anisotropic Eliashberg theory in PBEsol predicts that P₅Sc₄Zr in P6₃/mmc, no. 194 has a superconducting temperature by anisotropic Eliashberg theory of 2.2 K.

GGA-PBEsol predicts that the (111) surface of MoTc2Si in P4/mmm has a work function of 4.4 eV.

r²SCAN gives AlInO₄Zn in Cmcm, no. 63 a lattice thermal conductivity in r2SCAN at 300 K in the best direction of 20.78 W/(m K).

DD-r²SCANH with spin-orbit coupling predicts that ordered Hf₀.₅Ti₀.₅O₂ in I4₁/a, no. 88 has an excess of the least direct gap over the band gap by DD-r2SCANH of 0.16 eV.

r²SCAN predicts that Al₄CuGaW₂ in P4₂/mcm, no. 132 has a volume of 14 Å³ per atom.

r²SCAN predicts that HfAlB4 in P6/mmm has a density of 7.49 g/cm³, an energy above competing phases of 90 meV/atom, a cohesive energy of 6.27 eV/atom and a states at Fermi level of 0.21 per eV per atom.

GGA-PBEsol gives Al₂MgN₁₁Zr₇ in Cm, no. 8 (wavelength: 555, thickness: 200) a least plasma energy over polarisations of 0.14 eV, a ratio of the second-greatest to the greatest of the three principal plasma energies of 0.96, a reflectance at 555 nm of 25 %, a plasmonic quality −ε1/ε2 at 555 nm of 0.00, a lightness L* of 55 and a redness a* of -11.

Meep, on r²SCAN with the gap of HSE06 gives GaLiMo₂O₈W in Cmc2₁, no. 36 an efficiency of a flat lens's zone at 633 nm of 62 %.

HSEsol gives KLiSn₂Te₃ in P6₃mc, no. 186 a calculated least direct gap of 1.42 eV, a calculated band gap with spin-orbit coupling of 1.08 eV, a density of 5.07 g/cm³ and an energy above competing phases of 38 meV/atom.

r²SCAN gives Bi₂O₆TeY₆ in I4/mmm, no. 139 a density of 6.55 g/cm³, an energy above competing phases of 1 meV/atom, a cohesive energy of 6.29 eV/atom and a states at Fermi level of 0.08 per eV per atom.

r²SCAN+rVV10 predicts that a (110)-oriented surface of O₆P₂SZr in I4̄2d, no. 122 has an ionization potential of 8.0 eV.

r²SCAN gives K₂MgSb in P4/nmm, no. 129 a resistivity times mean free path of 61.0 10⁻¹⁶ Ω m², a resistivity times mean free path, along the best axis of 41.8 10⁻¹⁶ Ω m², a resistivity times mean free path, along the worst axis of 743.6 10⁻¹⁶ Ω m² and a spin polarisation of the current, negative for the minority spin of 11 %.

r²SCAN predicts that zinc-blende manganese(II) selenide in F4̄3m, no. 216 has a share of the positive part of the expansion at 300 K that modes with a negative Grüneisen parameter cancel, by r2SCAN of 68 % and a mean linear thermal expansion at 300 K in the full quasi-harmonic approximation by r2SCAN of 3.1 10⁻⁶/K.

an independent-particle absorption spectrum (r²SCAN+U, shifted to HSE06's gap) gives Nb₆O₁₄TiV₄ in C2/c, no. 15 (gap: HSE06, wavelength: 589, thickness: 500) a calculated height of the onset of absorption above the band gap of 0.01 eV, a refractive index at 589 nm of 3.81 and a birefringence at 589 nm of 1.953.

r²SCAN+rVV10 gives Sr15LaBi12Br4 in Im-3m a shear modulus of 12 GPa and a Young's modulus of 31 GPa.

r²SCAN gives O₄RhScSr in Pnma, no. 62 a bulk modulus of 173 GPa.

r²SCAN predicts that CN₃Sc₄ in Pm3̄m, no. 221 has a bulk modulus of 198 GPa.

r²SCAN+D4 predicts that cuprous telluride in P3̄m1, no. 164 has a spin polarisation of the current, negative for the minority spin of 0.00 %, a root-mean-square Fermi velocity of 7.88 10⁵ m/s, a plasma frequency along a of 6.14 eV, a plasma frequency along b of 6.14 eV, a plasma frequency along c of 6.62 eV and a lowest plasma frequency of any direction of 6.14 eV.

GGA-PBEsol predicts that Be₂Pd in R3̄m, no. 166 has a volume of 10 Å³ per atom.

AMSET without the carriers' screening of phonons (r²SCAN's bands fitted to HSE06's, with spin-orbit coupling) gives AsCd₂I₃Zn in Pm, no. 6 a share of polar phonons in the pure crystal's scattering of electrons at 600 K of 96 %, a ratio of the best axis's peak power factor with electrons at 600 K by AMSET to the worst axis's at that doping of 1.3, a peak power factor with electrons at 600 K by AMSET along the best axis of 2.8 μW/(cm K²), a conductivity with 10¹⁹ electrons per cm³ at 600 K by AMSET of 67 S/cm and a mobility with 10¹⁹ electrons per cm³ at 600 K by AMSET of 42 cm²/(V s).

r²SCAN+rVV10 predicts that a (211)-oriented surface of Ag₃CdIn₄ in Amm2, no. 38 has a surface energy of 0.6 J/m².

r²SCAN gives SrZn3Al2 in P6/mmm a ratio of the second-greatest to the greatest of the three principal plasma energies of 0.94, a share of sunlight that a flat surface absorbs of 31 %, a transmittance of daylight through a film 10 nm thick of 16 %, a plasmonic quality −ε1/ε2 at 350 nm of 1.00, a reflectance at 350 nm of 67 % and a contrast of the reflectance between polarisations at 350 nm of 7 points.

Boltzmann equation in r²SCAN predicts that BaPTe₃ in P2₁/c, no. 14 (temperature: 300) has a mean lattice thermal conductivity at 300 K by the Boltzmann equation in r2SCAN of 0.56 W/(m K), a lattice thermal conductivity in its worst direction at 300 K by the Boltzmann equation in r2SCAN of 0.47 W/(m K), a ratio of the best direction's lattice thermal conductivity to the worst's at 300 K by the Boltzmann equation in r2SCAN of 1.57, a mean width of the phonons, as a share of their frequency, at 300 K by the Boltzmann equation in r2SCAN of 2.80 % and a share of the lattice thermal conductivity that is tunnelling between modes at 300 K by the Boltzmann equation in r2SCAN of 19.00 %.

r²SCAN, quasi-harmonic to first order gives Hf₂Ni in I4/mcm, no. 140 a mean linear thermal expansion at 300 K by r2SCAN of 10.1 10⁻⁶/K, a mean linear thermal expansion from 300 to 1000 K by r2SCAN of 10.5 10⁻⁶/K, a mean Grüneisen parameter at 300 K by r2SCAN of 1.76 and a thermal pressure coefficient at 300 K by r2SCAN of 4.08 MPa/K.